First-principles data

## SrMgPt (space group Pnma)
DFT-r2SCAN results
ω_max: 251 cm⁻¹
mean phonon frequency: 132 cm⁻¹
Debye temperature from the mean phonon frequency: 253 K
width of the largest phonon bandgap: 45 cm⁻¹
ZPVE: 24.6 meV atom⁻¹
cv at 298 K: 0.234 J g⁻¹ K⁻¹

## C6H6ClNO2 (space group P21/m)
r2SCAN+rVV10 results
ω_max: 3320 cm⁻¹
highest zone-centre LO frequency: 3320 cm⁻¹
mean phonon frequency: 1077 cm⁻¹
Debye temperature from the mean phonon frequency: 2067 K
width of the largest phonon bandgap: 885 cm⁻¹
ZPVE: 200.3 meV atom⁻¹

## Hf3Ge2 (space group P4/mbm)
DFT-r2SCAN results
ω_max: 244 cm⁻¹
mean phonon frequency: 150 cm⁻¹
Debye temperature from the mean phonon frequency: 289 K
width of the largest phonon bandgap: 35 cm⁻¹
ZPVE: 28.0 meV atom⁻¹
cv at 298 K: 0.174 J g⁻¹ K⁻¹

## GeAs2Te4 (space group Pnma)
r2SCAN+rVV10 results
ω_max: 203 cm⁻¹
highest zone-centre LO frequency: 203 cm⁻¹
mean phonon frequency: 105 cm⁻¹
Debye temperature from the mean phonon frequency: 201 K
width of the largest phonon bandgap: 0 cm⁻¹
ZPVE: 19.5 meV atom⁻¹

## cobalt nickel pyrophosphate (space group C2)
r2SCAN+U results
ω_max: 1230 cm⁻¹
highest zone-centre LO frequency: 1230 cm⁻¹
mean phonon frequency: 486 cm⁻¹
Debye temperature from the mean phonon frequency: 932 K
width of the largest phonon bandgap: 197 cm⁻¹
ZPVE: 90.4 meV atom⁻¹

## Cu3Mo2O9 (space group P-1)
DFT-r2SCAN results
ω_max: 982 cm⁻¹
highest zone-centre LO frequency: 982 cm⁻¹
mean phonon frequency: 367 cm⁻¹
Debye temperature from the mean phonon frequency: 704 K
width of the largest phonon bandgap: 125 cm⁻¹
ZPVE: 68.2 meV atom⁻¹

## Cs2KAgF6 (space group Fm-3m)
DFT-r2SCAN results
ω_max: 477 cm⁻¹
highest zone-centre LO frequency: 472 cm⁻¹
mean phonon frequency: 179 cm⁻¹
Debye temperature from the mean phonon frequency: 344 K
width of the largest phonon bandgap: 151 cm⁻¹
ZPVE: 33.4 meV atom⁻¹

## copper(II) metavanadate (space group C2/c)
DFT-r2SCAN results
ω_max: 1018 cm⁻¹
highest zone-centre LO frequency: 1018 cm⁻¹
mean phonon frequency: 396 cm⁻¹
Debye temperature from the mean phonon frequency: 760 K
width of the largest phonon bandgap: 55 cm⁻¹
ZPVE: 73.7 meV atom⁻¹

## orthorhombic caesium perchlorate
DFT-r2SCAN results
ω_max: 1185 cm⁻¹
highest zone-centre LO frequency: 1185 cm⁻¹
mean phonon frequency: 428 cm⁻¹
Debye temperature from the mean phonon frequency: 822 K
width of the largest phonon bandgap: 322 cm⁻¹
ZPVE: 79.7 meV atom⁻¹

## beta-zirconium monosilicide
DFT-r2SCAN results
ω_max: 420 cm⁻¹
mean phonon frequency: 253 cm⁻¹
Debye temperature from the mean phonon frequency: 486 K
width of the largest phonon bandgap: 65 cm⁻¹
ZPVE: 47.1 meV atom⁻¹
cv at 298 K: 0.365 J g⁻¹ K⁻¹

## thorium tritelluride (space group P21/m)
r2SCAN+rVV10 results
ω_max: 202 cm⁻¹
highest zone-centre LO frequency: 190 cm⁻¹
mean phonon frequency: 97 cm⁻¹
Debye temperature from the mean phonon frequency: 187 K
width of the largest phonon bandgap: 34 cm⁻¹
ZPVE: 18.1 meV atom⁻¹

## Ba3P4 (space group Fdd2)
r2SCAN+rVV10 results
ω_max: 406 cm⁻¹
highest zone-centre LO frequency: 406 cm⁻¹
mean phonon frequency: 166 cm⁻¹
Debye temperature from the mean phonon frequency: 319 K
width of the largest phonon bandgap: 80 cm⁻¹
ZPVE: 30.9 meV atom⁻¹

## niobium(V) oxytriiodide (space group C2)
r2SCAN+rVV10 results
ω_max: 855 cm⁻¹
highest zone-centre LO frequency: 727 cm⁻¹
mean phonon frequency: 173 cm⁻¹
Debye temperature from the mean phonon frequency: 332 K
width of the largest phonon bandgap: 257 cm⁻¹
ZPVE: 32.2 meV atom⁻¹

## 1T-vanadium(IV) sulfide (space group P-3m1)
r2SCAN+rVV10 results
remark: has imaginary modes; may be too low, without LO-TO splitting
ω_max: 408 cm⁻¹

## Y2VO5 (space group C2/c)
r2SCAN+U results
ω_max: 867 cm⁻¹
highest zone-centre LO frequency: 859 cm⁻¹
mean phonon frequency: 344 cm⁻¹
Debye temperature from the mean phonon frequency: 660 K
width of the largest phonon bandgap: 26 cm⁻¹
ZPVE: 64.0 meV atom⁻¹

## Cu2WO4 (space group P-1)
DFT-r2SCAN results
ω_max: 932 cm⁻¹
highest zone-centre LO frequency: 932 cm⁻¹
mean phonon frequency: 338 cm⁻¹
Debye temperature from the mean phonon frequency: 647 K
width of the largest phonon bandgap: 45 cm⁻¹
ZPVE: 62.8 meV atom⁻¹

## Ca9Sn3N2 (space group P-3m1)
DFT-r2SCAN results
ω_max: 430 cm⁻¹
mean phonon frequency: 182 cm⁻¹
Debye temperature from the mean phonon frequency: 349 K
width of the largest phonon bandgap: 73 cm⁻¹
ZPVE: 33.8 meV atom⁻¹
cv at 298 K: 0.432 J g⁻¹ K⁻¹

## stannite-type Cu2HgSnTe4
r2SCAN+rVV10 results
remark: may be too low, without LO-TO splitting
ω_max: 194 cm⁻¹

## Cu6GeNbS8 (space group P63mc)
DFT-r2SCAN results
ω_max: 439 cm⁻¹
mean phonon frequency: 210 cm⁻¹
Debye temperature from the mean phonon frequency: 402 K
width of the largest phonon bandgap: 47 cm⁻¹
ZPVE: 39.0 meV atom⁻¹
cv at 298 K: 0.449 J g⁻¹ K⁻¹

## NbRhGe (space group F-43m)
DFT-r2SCAN results
ω_max: 290 cm⁻¹
highest zone-centre LO frequency: 290 cm⁻¹
mean phonon frequency: 192 cm⁻¹
Debye temperature from the mean phonon frequency: 369 K
width of the largest phonon bandgap: 0 cm⁻¹
ZPVE: 35.8 meV atom⁻¹

## Ca2AgF6 (space group P-1)
DFT-r2SCAN results
ω_max: 473 cm⁻¹
highest zone-centre LO frequency: 473 cm⁻¹
mean phonon frequency: 243 cm⁻¹
Debye temperature from the mean phonon frequency: 466 K
width of the largest phonon bandgap: 0 cm⁻¹
ZPVE: 45.2 meV atom⁻¹

## AgRhSnS4 (space group Imma)
DFT-r2SCAN results
ω_max: 381 cm⁻¹
mean phonon frequency: 219 cm⁻¹
Debye temperature from the mean phonon frequency: 421 K
width of the largest phonon bandgap: 6 cm⁻¹
ZPVE: 40.8 meV atom⁻¹
cv at 298 K: 0.342 J g⁻¹ K⁻¹

## RbCr(C2O4)2·2H2O (space group C2/m)
r2SCAN+U results
ω_max: 3312 cm⁻¹
highest zone-centre LO frequency: 3312 cm⁻¹
mean phonon frequency: 793 cm⁻¹
Debye temperature from the mean phonon frequency: 1521 K
width of the largest phonon bandgap: 1398 cm⁻¹
ZPVE: 147.4 meV atom⁻¹

## CuAuIn2S4 (space group Fmm2)
DFT-r2SCAN results
ω_max: 358 cm⁻¹
mean phonon frequency: 180 cm⁻¹
Debye temperature from the mean phonon frequency: 346 K
width of the largest phonon bandgap: 75 cm⁻¹
ZPVE: 33.5 meV atom⁻¹
cv at 298 K: 0.297 J g⁻¹ K⁻¹